The reaction Ge-H* + HfCl4 → Ge-Cl* + HfHCl3 on (2×1)-reconstructed Si0.5Ge0.5(100) with each dimer atom capped by one H (supercell area of 1.22 nm²) was studied in optB88-vdW//r²SCAN+rVV10 (remark: r2SCAN+rVV10 missed its lab check on barriers; one random arrangement of the alloy), where its activation barrier relative to the adsorbed state equals 1.09 eV and its ETS − E(separated reactants) equals 0.49 eV.
Within r²SCAN with spin–orbit coupling, MgNiGe (space group Pnma) (r2SCAN structure, axes b < a < c) is found to have a ρλ along the a axis at constant λ of 21.5 ×10⁻¹⁶ Ω m², a b-axis ρ₀λ figure of merit in the constant-mean-free-path approximation of 9.96 ×10⁻¹⁶ Ω m², a resistivity–mean free path product for transport along c, constant-λ approximation of 15.2 ×10⁻¹⁶ Ω m² and a ρλ (constant λ, from direction-averaged σ) of 14.1 ×10⁻¹⁶ Ω m².
CoCp(CO)2 adsorbed on bare NiSi(010), in the setting Pnma, whose b is the shortest axis (molecular adsorption, coverage 0.89 nm⁻²) was studied in r²SCAN+rVV10 (remark: partly dissociated, with a bond stretched by over 18%; the thin slab distorts; the surface is metastable, as it has a lower form; a bond of the surface opens), where its slab deformation energy equals 0.47 eV, its distortion energy of the adsorbate, E_dist,ads equals 5.34 eV, its adsorbate-surface interaction energy E_int at the adsorbed geometry equals -8.38 eV and its ΔEc,nl on adsorption (nonlocal dispersion term) equals -0.83 eV.
the product complex of the gas-phase abstraction TiCpCl3 + SiH3 → TiCpCl2 + SiH3Cl (S = 1/2) was studied in ωB97M-V//ωB97X-D3(BJ) (remark: not checked against measurements), where its enthalpy change from the free reactants at 298 K equals -164.6 kJ mol⁻¹.
Within r2SCAN meta-GGA, the Al atom adsorbed on Al–Sc-terminated L12-Al3Sc(100) (bulk-terminated, minimum-surface-energy termination) (remark: not checked against measurements) is found to have an effective formation energy, measured from the perfectly stoichiometric bulk crystal at 300 °C of 1.32 eV.
Si3Ge (P-4m2) with P on 6.25% of the Ge sites (7.5×10²⁰ cm⁻³) (ordered alloy, periodic array of neutral dopants, at the undoped r2SCAN lattice, no spin-orbit coupling) was studied in LAK on r²SCAN geometries (remark: not checked against measurements), where its energy shift of the top of the valence band on doping, with the cores of the host atoms lined up equals -0.066 eV, its VBM spectral weight equals 98 %, its P-projected weight of the valence-band edge equals 1.3 %, its energy shift of the bottom of the conduction band on doping, with the cores of the host atoms lined up equals -0.076 eV, its unfolded spectral weight of the conduction band minimum equals 97 % and its CBM weight on P equals 4.6 %.
Within r2SCAN meta-GGA, Si on the P site (SiP) in zinc-blende AlP (space group F-43m, #216) (charge state -1) is found to have an isotropic on-site force constant of Si of 13.4 eV/Å².
The reaction N-H* + Ru(dmbd)(CO)3 → N-Ru(CO)3(dmbd·H)* (Ru(dmbd)(CO)3 = tricarbonyl(2,3-dimethylbutadiene)ruthenium) on amorphous Si3N4 with 4.3 NH2 and 4.3 NH per nm² (1.16 nm² cell) was studied in HSE06-D3(BJ)//r²SCAN+rVV10 (remark: r2SCAN+rVV10 missed its lab check on barriers; a lower path may exist; its edge-sharing tetrahedra may be unusually reactive; one patch of a glass that a learned potential made; the slab has a lower form), where its activation barrier relative to the adsorbed state equals 1.95 eV and its ETS − E(separated reactants) equals 1.07 eV.
An O atom (bonded to 3 In and 1 Zn; 3.88 Å from the defect) at an O vacancy (charge +2; the missing O was bonded to 1 Ga and 3 Zn; nearest metals Ga at 1.8 Å, Zn at 2.0 Å, Zn at 2.2 Å, Zn at 2.7 Å and In at 3.6 Å) in amorphous In-Ga-Zn-O (In:Ga:Zn = 2:1:2) was studied in r2SCAN meta-GGA (remark: such values missed their lab check; a learned potential made the glass), where its ¹⁷O NMR quadrupolar coupling parameter C_Q equals 2.08 MHz and its quadrupolar asymmetry parameter ηQ equals 0.52.
Within r²SCAN with spin–orbit coupling, AgPPt5 (space group P4/mmm, #123) (r2SCAN lattice parameters and atomic positions) (remark: the lattice has imaginary phonons at 295 K in one or more functionals) is found to have an average carrier speed at the Fermi level of 4.60 ×10⁵ m/s.
Within HSE06 hybrid DFT, a complex of O on the C site and a missing Si atom (OC–VSi) in 4H-CSi (4H polytype, charge 0, spin 1, on the hexagonal site of C and the quasi-cubic site of Si, about Cs symmetry, nucleus: C with 4 Si at 1.88 to 1.90 Å, 2.95 Å from the atom with the most spin, mean of 2 alike) is found to have a ¹³C hyperfine A-tensor eigenvalue closest to zero of 5.38 MHz, a ¹³C hyperfine principal value A2 (intermediate in magnitude) of 5.42 MHz, a largest-magnitude principal component of the carbon-13 HFC tensor of 10.8 MHz and a core spin-polarisation contribution to the ¹³C Fermi contact term of -1.72 MHz.
Within rev-vdW-DF2, the reaction H2* + I* → HI* + H* on Al-terminated Al3Ta(110) is found to have a length of the breaking H-H bond at the TS of 2.38 Å, a length of the forming H-I bond in the transition state of 1.66 Å, an absolute value of the transition-state imaginary frequency, frozen slab of 80 cm^-1, a net Bader charge of the adsorbate at the transition state of -0.91 e and a ZPE correction to Ea,fwd of -0.02 eV.
Within HSE06 ΔSCF on r²SCAN geometries, a complex of Al on the Zr site and a missing O atom (AlZr–VO) in monoclinic O2Zr (space group P2_1/c, #14) (charge +1, on the O site with 3 Zr at 2.05 to 2.16 Å, atom: Al with 5 O at 1.82 to 2.02 Å, part of the defect) (remark: such values missed their lab check, which had only other elements) is found to have an Al 2p XPS chemical shift vs. Al on the Zr site (q = -1) of 0.36 eV.
The step edge parallel to [1-10] between (110) terraces of AlNi (space group Pm-3m, #221) (stepped (3 3 -1) surface, 8.6 Å terraces separated by unreconstructed monolayer-high steps, edge termination favored by PBEsol at the middle of the chemical potential range, least coordinated site Al with 7 neighbors, 0.5 Al atoms per period above the bulk-plus-terrace count, evaluated for the Ni atom having 11 neighbors in a 2.98 Å radius) was studied in DFT (PBEsol), where its displacement Δz from the ideal bulk site along the outward normal of the vicinal surface equals -0.02 Å, its mean bond-length relaxation (d − d_bulk)/d_bulk equals -0.5 % and its occupied d-band center relative to the Fermi level equals -2.18 eV.
The etch step *Al + *NH + HCl(g) + H2O(g) → *Al-Cl + *NH-H + H2O(g) (HCl splitting its H-Cl bond over Al and NH, with H2O as the proton's relay) on AlN(10-10), with one F on each top Al and one H on each top N (0.93 nm² cell) was studied in rev-vdW-DF2//r²SCAN+rVV10 (remark: not checked against measurements), where its Ea (from the adsorbed state) equals 2.17 eV, its relative TS energy (separated reactants = 0) equals 1.18 eV and its transition-state energy relative to the adsorbed products equals 0.13 eV.
the O-site Cl dopant in a-InGaZnO4 was studied in HSE06 (relaxed in HSE06) (remark: a learned potential made the glass; not checked against measurements; some of its traps are shallow in r2SCAN, and may ionise in a larger cell), where its standard deviation of the ε(+1/-1) transition level across defect sites equals 0.41 eV.
An O atom (bonded to 1 In, 1 Ga and 1 Zn; 3.25 Å from the defect) at interstitial H (charge -1; as H on metal; nearest metals Ga at 1.6 Å, Zn at 2.0 Å, Ga at 2.6 Å, Ga at 2.9 Å and Ga at 3.0 Å) in amorphous In-Ga-Zn-O (In:Ga:Zn = 1:3:2) was studied in LAK on r²SCAN geometries (remark: such values missed their lab check; a learned potential made the glass; usually not the lowest form at this charge), where its ¹⁷O NMR quadrupolar coupling parameter C_Q equals 4.86 MHz.
Within BEEF-vdW on rescaled rev-vdW-DF2 geometries, the Rh(110) slab with a single Sn-for-Rh substitution at 4.0 Å depth (remark: the same calculation in rev-vdW-DF2 missed its lab check on pure metals) is found to have a substitutional energy of Sn at the Rh site (reference states: crystalline α-Sn and Rh) of -0.74 eV.
an isolated Ti⁰–I⁰ atom pair (lowest-lying state found, taken as positive with the positive pole at I) was studied in scalar-relativistic r²SCAN, where its dipole moment with the atoms 1.2 Å apart equals 0.42 D, its dipole moment with the atoms 1.3 Å apart equals 0.53 D, its dipole moment with the atoms 1.4 Å apart equals -0.95 D, its dipole moment with the atoms 1.5 Å apart equals -1.98 D, its dipole moment with the atoms 1.6 Å apart equals -1.98 D and its dipole moment with the atoms 1.8 Å apart equals -1.64 D.
The etch step (*Si)2(*SiH)Si(OH) + HF(g) + H2O(g) → (*Si)2(*SiH)SiF + H2O(g) + H2O(g) (HF replacing OH, with H2O as the proton's relay) on Si(100)-(2×1), with one OH and one H on each dimer, and every OH on the same side of the row (1.18 nm² cell) was studied in r²SCAN+rVV10, where its zero-point vibrational energy correction to the barrier from the adsorbed state equals -0.01 eV, its zero-point energy correction to the transition-state energy, relative to the separated reactants equals 0.18 eV, its ΔZPE for co-adsorbing both reactant molecules prior to reaction equals 0.19 eV and its ΔE_ZPE for the reaction, from isolated reactants to isolated products equals 0.02 eV.
Gd-doped polar orthorhombic HfO2 (Pca2₁) with Gd on 6.25% of cation sites and charge-compensating vacancies on 1.56% of O sites ((111) film, biaxial strain ε = -1%, one quasi-random cation arrangement in a Hf30Gd2O63 cell) was studied in HSE06 on r²SCAN+rVV10 geometries (remark: not checked against measurements; 4f levels left out), where its calculated energy band gap (counting any defect levels) equals 4.9 eV.
Within r2SCAN meta-GGA, Ta-adsorbed RhAl(110) surface in the CsCl structure, 1 Ta atom per cell (cell cross-section parallel to the surface: 100 Å²) (remark: not checked against measurements; a wider cell would probably scatter more) is found to have a k∥-conserving fraction of electron reflection of 0.78 and a probability of electron reflection into another band of 0.13.
Within RPBE//rev-vdW-DF2, the reaction CH3* → CH2* + H* on Ru/Si-terminated CsCl-type RuSi(110) (remark: not checked against measurements) is found to have a ΔEr (each adsorbed species calculated separately) of 0.71 eV.
Within unimolecular rate theory on r²SCAN-D4//PBE0-D3(BJ), gaseous SiH2(CH3)2 (10 Pa in 100 Pa N2) (remark: the same calculation in ωB97M-V missed its lab check on main-group rates; faster routes may be missing) is found to have a log10 of the total unimolecular decomposition rate constant in s⁻¹ at 100 °C, one-step channels of -23.2, a log10 of the total unimolecular decomposition rate constant in s⁻¹ at 200 °C, one-step channels of -15.4, a log10 of the total unimolecular decomposition rate constant in s⁻¹ at 300 °C, one-step channels of -10.4, a log10 of the total unimolecular decomposition rate constant in s⁻¹ at 400 °C, one-step channels of -6.8 and a temperature at which the total single-step unimolecular decomposition rate constant reaches 0.01 s⁻¹ of 590 °C.
the gas-phase dissociative electron attachment e⁻ + RhMe(CO)4 → Rh(CO)4 + CH3⁻ was studied in ωB97M-V//ωB97X-D3(BJ) (remark: not checked against measurements), where its thermochemical threshold at 0 K equals 1.99 eV.
Within ωB97X-D3(BJ), gaseous WH2F2 (name: difluorodihydridotungsten) (remark: a ground state's spin is unsure) is found to have a Hirshfeld charge of the tungsten atom of 0.62 e, a Hirshfeld atomic charge of each H of -0.10 e, a Hirshfeld atomic charge of each F of -0.21 e, a W Hirshfeld spin population of 1.77, a Hirshfeld atomic spin population of each H of 0.03 and a Hirshfeld atomic spin population of each F of 0.09.
Within PBE0-D3(BJ)//ωB97X-D3(BJ), the gas-phase dissociative ionization e⁻ + MoCl3(PMe3)2 → MoCl2(PMe3)2 + Cl⁺ + 2 e⁻ (remark: not checked against measurements; a ground state's spin is unsure) is found to have a thermochemical threshold at 0 K of 16.62 eV.
the gas-phase reaction SiFI3 → SiFI + I2 was studied in PBE0-D3(BJ) (remark: the same calculation in ωB97M-V missed its lab check on main-group barriers), where its transition-state enthalpy relative to reactants at 298 K, one step equals 293.4 kJ mol⁻¹ and its entropy of activation at 298 K and 1 bar for a single step equals 19 J/(mol K).
the breaking of the Si–H bond in Si(OH)F2-H by aqueous HF2⁻ (3 extra explicit H2O, [etchant] = 1 M, associative pathway) was studied in ωB97M-V/SMD//B3LYP-D4 (remark: this method missed its lab check), where its electronic energy ΔE of the prereaction complex referenced to the free reactants equals -36.5 kJ mol⁻¹, its Eel(TS1, Si-F formation) − Eel(separated reactants) equals -42.1 kJ mol⁻¹, its relative electronic energy of the first intermediate (adduct, separated reactants = 0) equals -72.9 kJ mol⁻¹, its electronic energy of the second transition state relative to the separated reactants (Si-F forms and H transfer) equals -41.2 kJ/mol, its Eel(INT2, adduct) − Eel(separated reactants) equals -52.6 kJ mol⁻¹ and its electronic energy of the third transition state relative to the separated reactants (Si-H breaks and H transfer) equals -27.9 kJ/mol.
the gas-phase ion-pair formation e⁻ + NiCl2(NHMe2) → NiCl(NHMe2)⁺ + Cl⁻ + e⁻ was studied in r²SCAN-D4//ωB97X-D3(BJ) (remark: not checked against measurements; an electronic state is unsure), where its thermochemical threshold at 0 K equals 7.43 eV.
GaP (space group F-43m, #216) (under uniaxial tension along [110], all other stress components relaxed) was studied in RPBE (remark: not checked against measurements), where its ε_eng at peak tensile stress equals 25 %.
A H interstitial defect (H_i) in m-HfO2 (ground-state configuration in each charge state) was studied in HSE06 hybrid DFT (remark: not checked against measurements), where its relaxation volume (charge state +1, electron reservoir at the VBM) equals 0.7 Å^3, its trace of the relaxation volume tensor for q = +1, EF at the CBM equals 0.8 Å^3, its linear strain dependence of the formation energy under in-plane biaxial tension on (001), defect charge +1, Fermi level pinned at the valence band edge equals -28 meV/% and its slope of defect formation energy vs. tensile strain, uniaxial stress along [100], charge +1, Fermi level at the valence band edge equals 20 meV/%.